Simulation summary

r²SCAN+rVV10 and r²SCAN predicts that Al2SbP in P-4m2 has a strongest infrared line of 389 cm-1, a strongest infrared line's intensity of 975 km/mol, a total infrared intensity of 1562 km/mol and a highest polar longitudinal frequency of 426 cm-1.

r²SCAN predicts that Na2AgAs in Cmcm has a strongest infrared line of 179 cm-1, a strongest infrared line's intensity of 135 km/mol, a total infrared intensity of 665 km/mol and a highest polar longitudinal frequency of 255 cm-1.

r²SCAN predicts that CaPd(BO3)2 in R-3 has a strongest infrared line of 1206 cm-1, a strongest infrared line's intensity of 7791 km/mol, a total infrared intensity of 10321 km/mol and a highest polar longitudinal frequency of 1336 cm-1.

r²SCAN+rVV10 and r²SCAN predicts that BaGeSe2 in Pmc2_1 has a strongest infrared line of 101 cm-1, a strongest infrared line's intensity of 402 km/mol, a total infrared intensity of 910 km/mol and a highest polar longitudinal frequency of 271 cm-1.

r²SCAN and HSE06 gives Y3RuO7 in Amm2 a strongest infrared line of 285 cm-1, a strongest infrared line's intensity of 2169 km/mol, a total infrared intensity of 14127 km/mol and a highest polar longitudinal frequency of 816 cm-1.

r²SCAN+rVV10 and r²SCAN gives ZnC6H2O4N2·2H2O in P-1 a strongest infrared line of 3389 cm-1, a strongest infrared line's intensity of 4887 km/mol, a total infrared intensity of 15721 km/mol and a highest polar longitudinal frequency of 3451 cm-1.

r²SCAN gives Ba7Hf(BO3)6 in R-3 a strongest infrared line of 1296 cm-1, a strongest infrared line's intensity of 6971 km/mol, a total infrared intensity of 25810 km/mol and a highest polar longitudinal frequency of 1349 cm-1.

r²SCAN gives RbHf2(PO4)3 in R-3c a strongest infrared line of 1014 cm-1, a strongest infrared line's intensity of 8608 km/mol, a total infrared intensity of 19293 km/mol and a highest polar longitudinal frequency of 1223 cm-1.

r²SCAN+rVV10 and r²SCAN predicts that TlIn5S6 in P2_1/m has a strongest infrared line of 250 cm-1, a strongest infrared line's intensity of 605 km/mol, a total infrared intensity of 5275 km/mol and a highest polar longitudinal frequency of 331 cm-1.

r²SCAN and HSE06 predicts that Cu2MoO5 in C2/m has a strongest infrared line of 878 cm-1, a strongest infrared line's intensity of 1197 km/mol, a total infrared intensity of 5346 km/mol and a highest polar longitudinal frequency of 1002 cm-1.

r²SCAN predicts that Mg2TeO5 in C2/c has a strongest infrared line of 388 cm-1, a strongest infrared line's intensity of 772 km/mol, a total infrared intensity of 5088 km/mol and a highest polar longitudinal frequency of 842 cm-1.

r²SCAN+U and HSE06 gives Ba6Ni7F26 in Immm a strongest infrared line of 423 cm-1, a strongest infrared line's intensity of 1110 km/mol, a total infrared intensity of 8373 km/mol and a highest polar longitudinal frequency of 512 cm-1.

r²SCAN gives zirconium nitride fluoride (ZrNF) in P2_1/c a strongest infrared line of 460 cm-1, a strongest infrared line's intensity of 1467 km/mol, a total infrared intensity of 4316 km/mol and a highest polar longitudinal frequency of 829 cm-1.

r²SCAN and HSE06 gives Sr2ZnIrO6 in I4/m a strongest infrared line of 619 cm-1, a strongest infrared line's intensity of 3369 km/mol, a total infrared intensity of 10150 km/mol and a highest polar longitudinal frequency of 742 cm-1.

r²SCAN predicts that CaY2HfO6 in R3 has a strongest infrared line of 304 cm-1, a strongest infrared line's intensity of 2743 km/mol, a total infrared intensity of 8915 km/mol and a highest polar longitudinal frequency of 652 cm-1.

r²SCAN predicts that Rb3MgH5 in I4/mcm has a strongest infrared line of 549 cm-1, a strongest infrared line's intensity of 5481 km/mol, a total infrared intensity of 12010 km/mol and a highest polar longitudinal frequency of 1311 cm-1.

r²SCAN gives Y2ZrO5 in Pnma a strongest infrared line of 309 cm-1, a strongest infrared line's intensity of 1668 km/mol, a total infrared intensity of 7787 km/mol and a highest polar longitudinal frequency of 674 cm-1.

r²SCAN and HSE06 predicts that PbFCl-type gadolinium oxychloride has a strongest infrared line of 343 cm-1, a strongest infrared line's intensity of 1134 km/mol, a total infrared intensity of 1732 km/mol and a highest polar longitudinal frequency of 566 cm-1.

r²SCAN predicts that Ag2CdSiS4 in Pmn2_1 has a strongest infrared line of 493 cm-1, a strongest infrared line's intensity of 631 km/mol, a total infrared intensity of 2479 km/mol and a highest polar longitudinal frequency of 542 cm-1.

r²SCAN gives ZnPtTeO6 in P-31c a strongest infrared line of 532 cm-1, a strongest infrared line's intensity of 3046 km/mol, a total infrared intensity of 4957 km/mol and a highest polar longitudinal frequency of 688 cm-1.

r²SCAN predicts that Ca(NH2)2 in P21/c has a strongest infrared line of 259 cm-1, a strongest infrared line's intensity of 425 km/mol, a total infrared intensity of 1731 km/mol and a highest polar longitudinal frequency of 3485 cm-1.

r²SCAN predicts that SrCu2GeSe4 in Ama2 has a strongest infrared line of 258 cm-1, a strongest infrared line's intensity of 154 km/mol, a total infrared intensity of 1092 km/mol and a highest polar longitudinal frequency of 284 cm-1.

r²SCAN gives SrGaTaO5 in C2/c a strongest infrared line of 547 cm-1, a strongest infrared line's intensity of 1735 km/mol, a total infrared intensity of 8926 km/mol and a highest polar longitudinal frequency of 800 cm-1.

r²SCAN+rVV10 and r²SCAN gives SrY2Te4 in P2/m a strongest infrared line of 137 cm-1, a strongest infrared line's intensity of 476 km/mol, a total infrared intensity of 1725 km/mol and a highest polar longitudinal frequency of 206 cm-1.

r²SCAN predicts that RbUO3Cl in P2_1/m has a strongest infrared line of 374 cm-1, a strongest infrared line's intensity of 1269 km/mol, a total infrared intensity of 3522 km/mol and a highest polar longitudinal frequency of 910 cm-1.

r²SCAN predicts that Ba5Ta2O9(O2) in C2/c has a strongest infrared line of 277 cm-1, a strongest infrared line's intensity of 2386 km/mol, a total infrared intensity of 14094 km/mol and a highest polar longitudinal frequency of 810 cm-1.

r²SCAN+rVV10 and r²SCAN gives Ga2Te2S in Imm2 a strongest infrared line of 372 cm-1, a strongest infrared line's intensity of 527 km/mol, a total infrared intensity of 1259 km/mol and a highest polar longitudinal frequency of 403 cm-1.

r²SCAN gives CaAu2S2 in I41/amd a strongest infrared line of 158 cm-1, a strongest infrared line's intensity of 387 km/mol, a total infrared intensity of 1214 km/mol and a highest polar longitudinal frequency of 378 cm-1.

r²SCAN gives AgGaSeS in Cc a strongest infrared line of 344 cm-1, a strongest infrared line's intensity of 219 km/mol, a total infrared intensity of 925 km/mol and a highest polar longitudinal frequency of 374 cm-1.

r²SCAN+U and HSE06 gives MgV4O9 in P4/n a strongest infrared line of 548 cm-1, a strongest infrared line's intensity of 4561 km/mol, a total infrared intensity of 10199 km/mol and a highest polar longitudinal frequency of 1078 cm-1.

r²SCAN gives Sr3AlO4F in I4/mcm a strongest infrared line of 708 cm-1, a strongest infrared line's intensity of 1151 km/mol, a total infrared intensity of 4835 km/mol and a highest polar longitudinal frequency of 824 cm-1.

r²SCAN+rVV10 and r²SCAN gives ZnBeTe2 in Pmc2_1 a strongest infrared line of 404 cm-1, a strongest infrared line's intensity of 295 km/mol, a total infrared intensity of 1009 km/mol and a highest polar longitudinal frequency of 485 cm-1.